With r2SCAN meta-GGA, we obtain for ZrRuFeSn (P-43m) a D_calc of 9.620 g/cm3, an average nearest-neighbor distance ⟨dNN⟩ of 2.717 angstrom and an a-axis length of 6.327 angstrom. Calculations on LaNi4Ag (F-43m, cubic) with r2SCAN meta-GGA yield a D_calc of 9.056 g/cm3, an average nearest-neighbor distance ⟨dNN⟩ of 2.626 angstrom, an a-axis length of 7.069 angstrom and an average Ni-site bond length (6 nearest neighbors) of 2.499 angstrom. In experiments on Ag (Fm-3m), the density is 10.5 g/cm³ (bulk) and a = 4.09 Å (fcc, 300 K, derived from recommended density). Calculations on silver with DFT (PBEsol) yield a D_calc of 10.77 g/cm3, an average nearest-neighbor distance ⟨dNN⟩ of 2.866 angstrom, an a-axis length of 4.052 angstrom and an average Ag-site bond length (12 nearest neighbors) of 2.866 angstrom. Calculations on TiRhCoGa (F-43m, cubic) with r2SCAN meta-GGA (remark: not the ground state) yield a D_calc of 8.713 g/cm3, an average nearest-neighbor distance ⟨dNN⟩ of 2.586 angstrom, an a-axis length of 5.972 angstrom and an average Ga-site bond length (8 nearest neighbors) of 2.586 angstrom. With r2SCAN meta-GGA, we obtain for SrRh2SiGe (Fmm2, orthorhombic) (Fmm2-ordered) a D_calc of 7.075 g/cm3, an average nearest-neighbor distance ⟨dNN⟩ of 2.557 angstrom, an a-axis length of 5.873 angstrom, a lattice constant b of 17.62 angstrom and a unit-cell edge length c of 10.73 angstrom. Calculations on Mg2Mn2S3Te (R3m, rhombohedral) with DFT (PBEsol) yield a D_calc of 3.283 g/cm3, an average nearest-neighbor distance ⟨dNN⟩ of 2.453 angstrom, an a-axis length of 4.098 angstrom, a unit-cell edge length c of 39.88 angstrom and an average Mn-site bond length (4 nearest neighbors) of 2.438 angstrom. With r2SCAN meta-GGA, we obtain for GeC2P4 (Pn-3m) a D_calc of 0.807 g/cm3, an average nearest-neighbor distance ⟨dNN⟩ of 1.754 angstrom, an a-axis length of 9.681 angstrom and an average first-shell bond length around the P site of 1.618 angstrom. With r2SCAN meta-GGA, we obtain for Hf2Nb2Si3 (C2/m) a D_calc of 8.435 g/cm3, an average nearest-neighbor distance ⟨dNN⟩ of 2.492 angstrom, an a-axis length of 13.20 angstrom, a lattice constant b of 3.676 angstrom, a unit-cell edge length c of 5.189 angstrom and an interaxial angle β in the conventional cell of 101.2 deg. Calculations on Ac2OH4 (R-3m, rhombohedral) with HSE06 hybrid DFT yield a D_calc of 8.144 g/cm3, an average nearest-neighbor distance ⟨dNN⟩ of 2.450 angstrom, an a-axis length of 4.067 angstrom, a unit-cell edge length c of 20.24 angstrom and an average O-site bond length (14 nearest neighbors) of 2.768 angstrom. Measurements on CaSe (Fm-3m) find a density of 3.8 g/cm³. Calculations on CaSe (P63/mmc) with DFT (PBEsol) yield a D_calc of 3.841 g/cm3, an average nearest-neighbor distance ⟨dNN⟩ of 2.955 angstrom, an a-axis length of 4.088 angstrom, a unit-cell edge length c of 7.113 angstrom and an average Ca-site bond length (6 nearest neighbors) of 2.955 angstrom. With r²SCAN+D3(BJ), we obtain for W3NbS2Se4Te2 (P3m1, trigonal) a D_calc of 8.315 g/cm3, an average nearest-neighbor distance ⟨dNN⟩ of 2.566 angstrom, an a-axis length of 3.353 angstrom, a unit-cell edge length c of 26.25 angstrom and an average Nb-site bond length (6 nearest neighbors) of 2.574 angstrom. Calculations on IrAu7 (Fm-3m, cubic) with DFT (PBEsol) yield a D_calc of 19.38 g/cm3, an average nearest-neighbor distance ⟨dNN⟩ of 2.876 angstrom, an a-axis length of 8.136 angstrom and an average Au-site bond length (12 nearest neighbors) of 2.876 angstrom. Calculations on Nb5Ga3C (P6_3/mcm, hexagonal) with r2SCAN meta-GGA yield a D_calc of 8.238 g/cm3, an average nearest-neighbor distance ⟨dNN⟩ of 2.490 angstrom, an a-axis length of 7.728 angstrom, a unit-cell edge length c of 5.345 angstrom and an average Ga-site bond length (11 nearest neighbors) of 2.827 angstrom. With r2SCAN meta-GGA, we obtain for MgSc3Pt2 (P4/mmm) a D_calc of 7.874 g/cm3, an average nearest-neighbor distance ⟨dNN⟩ of 2.876 angstrom, an a-axis length of 3.390 angstrom, a unit-cell edge length c of 10.08 angstrom and an average Pt-site bond length (8 nearest neighbors) of 2.853 angstrom. With rev-vdW-DF2, we obtain for Ge3Te4 (R-3m, rhombohedral) a D_calc of 6.248 g/cm3, an average nearest-neighbor distance ⟨dNN⟩ of 2.851 angstrom, an a-axis length of 4.029 angstrom, a unit-cell edge length c of 41.31 angstrom and an average Ge-site bond length (6 nearest neighbors) of 2.934 angstrom. In experiments on Cu3SbSe4 (I-42m), the density is 5.77 g/cm³. Calculations on Cu3SbSe4 (Pc, monoclinic) with r2SCAN meta-GGA yield a D_calc of 5.707 g/cm3, an average nearest-neighbor distance ⟨dNN⟩ of 2.408 angstrom, an a-axis length of 6.937 angstrom, a lattice constant b of 8.269 angstrom, a unit-cell edge length c of 6.786 angstrom and an interaxial angle β in the conventional cell of 110.1 deg. Measurements on SrZnSi (Ni2In type, P63/mmc) find a density of 4.13 g/cm³ (direct density measurement). With DFT (PBEsol), we obtain for SrZnSi (P-6m2) a D_calc of 4.311 g/cm3, an average nearest-neighbor distance ⟨dNN⟩ of 2.725 angstrom, an a-axis length of 4.193 angstrom, a unit-cell edge length c of 4.581 angstrom and an average Sr-site bond length (12 nearest neighbors) of 3.333 angstrom. With r2SCAN meta-GGA, we obtain for Sc2CrCo3 (R-3m, rhombohedral) a D_calc of 6.589 g/cm3, an average nearest-neighbor distance ⟨dNN⟩ of 2.458 angstrom, an a-axis length of 5.020 angstrom, a unit-cell edge length c of 11.04 angstrom and an average Cr-site bond length (6 nearest neighbors) of 2.342 angstrom. Calculations on Ba2Mg4PdPt (Pm, monoclinic) with DFT (PBEsol) yield a D_calc of 5.396 g/cm3, an average nearest-neighbor distance ⟨dNN⟩ of 2.864 angstrom, an a-axis length of 8.765 angstrom, a lattice constant b of 8.170 angstrom, a unit-cell edge length c of 8.766 angstrom and an interaxial angle β in the conventional cell of 97.94 deg. With r2SCAN meta-GGA, we obtain for Hf4GaO8 (F-43m, cubic) (biaxially strained by -1.5% in the (001) plane) a D_calc of 7.843 g/cm3, an average nearest-neighbor distance ⟨dNN⟩ of 2.131 angstrom, a distance from oxygen to the closest atom in its first coordination shell of 2.106 angstrom, a longest O–X distance (X = first-shell neighbor) of 2.329 angstrom and an εzz (z normal to the (001) plane) of 2.050 %. Calculations on CaAuZn2Ga (I4mm, tetragonal) with r2SCAN meta-GGA yield a D_calc of 7.487 g/cm3, an average nearest-neighbor distance ⟨dNN⟩ of 2.664 angstrom, an a-axis length of 4.179 angstrom and an average Ca-site bond length (16 nearest neighbors) of 3.345 angstrom. Calculations on Hf6TlGaN (F-43m) with r2SCAN meta-GGA yield a D_calc of 13.31 g/cm3, an average nearest-neighbor distance ⟨dNN⟩ of 2.435 angstrom, an a-axis length of 8.787 angstrom and an average Tl-site bond length (12 nearest neighbors) of 3.107 angstrom. Calculations on La2Ir3CuTl4 (P-4m2, tetragonal) with r2SCAN meta-GGA yield a D_calc of 12.60 g/cm3, an average nearest-neighbor distance ⟨dNN⟩ of 2.820 angstrom, an a-axis length of 4.179 angstrom, a unit-cell edge length c of 13.09 angstrom and an average first-shell bond length around the Tl site of 2.814 angstrom. With r²SCAN+D3(BJ), we obtain for C14H10Sb4 (P-1) (remark: doubtful: the k-mesh, or the interpolation on it, may be too coarse) a D_calc of 3.100 g/cm3, an average nearest-neighbor distance ⟨dNN⟩ of 1.279 angstrom, an a-axis length of 6.137 angstrom, a lattice constant b of 7.725 angstrom, a unit-cell edge length c of 8.030 angstrom and an average Sb-site bond length (2 nearest neighbors) of 2.442 angstrom. Calculations on LiTlO (Pmmn) with DFT (PBEsol) yield a D_calc of 7.762 g/cm3, an average nearest-neighbor distance ⟨dNN⟩ of 2.072 angstrom, an a-axis length of 3.319 angstrom, a lattice constant b of 3.552 angstrom, a unit-cell edge length c of 8.250 angstrom and an average Li-site bond length (4 nearest neighbors) of 1.983 angstrom. With DFT (PBEsol), we obtain for CsCuGeF6 (P312, trigonal) a D_calc of 3.875 g/cm3, an average nearest-neighbor distance ⟨dNN⟩ of 1.995 angstrom, an a-axis length of 5.523 angstrom, a unit-cell edge length c of 6.213 angstrom and an average Cu-site bond length (6 nearest neighbors) of 2.231 angstrom. Calculations on Zr4ZnCdS (P-1, triclinic) with r2SCAN meta-GGA yield a D_calc of 6.646 g/cm3, an average nearest-neighbor distance ⟨dNN⟩ of 2.542 angstrom, an a-axis length of 6.138 angstrom, a lattice constant b of 7.136 angstrom, a unit-cell edge length c of 7.196 angstrom and an average S-site bond length (6 nearest neighbors) of 2.515 angstrom. Calculations on Ba4RhAg3 (R-3m, rhombohedral) with r2SCAN meta-GGA yield a D_calc of 6.403 g/cm3, an average nearest-neighbor distance ⟨dNN⟩ of 3.309 angstrom, an a-axis length of 5.678 angstrom, a unit-cell edge length c of 27.20 angstrom and an average Ba-site bond length (14 nearest neighbors) of 3.687 angstrom. Calculations on InGa2BP4 (P-4m2) with r2SCAN meta-GGA yield a D_calc of 4.224 g/cm3, an average nearest-neighbor distance ⟨dNN⟩ of 2.274 angstrom, an a-axis length of 3.728 angstrom, a unit-cell edge length c of 11.00 angstrom and an average P-site bond length (4 nearest neighbors) of 2.323 angstrom. As measured, CdSnP2 (chalcopyrite, I-42d) has a density of 4.86 g/cm³ (from lattice constants). With r2SCAN meta-GGA, we obtain for cadmium tin phosphide (P-4m2, tetragonal) a D_calc of 4.779 g/cm3 and an average nearest-neighbor distance ⟨dNN⟩ of 2.544 angstrom. Calculations on Y2CrAlO6 (P4/mmm, tetragonal) with HSE06 hybrid DFT (remark: not the ground state) yield a D_calc of 5.636 g/cm3, an average nearest-neighbor distance ⟨dNN⟩ of 2.001 angstrom, an a-axis length of 5.268 angstrom, a unit-cell edge length c of 3.746 angstrom and an average Y-site bond length (12 nearest neighbors) of 2.639 angstrom. With DFT (PBEsol), we obtain for VFe5Cu2 (I4/mmm, tetragonal) (remark: doubtful) a D_calc of 8.397 g/cm3, an average nearest-neighbor distance ⟨dNN⟩ of 2.427 angstrom, an a-axis length of 3.433 angstrom, a unit-cell edge length c of 15.35 angstrom and an average Fe-site bond length (12 nearest neighbors) of 2.527 angstrom.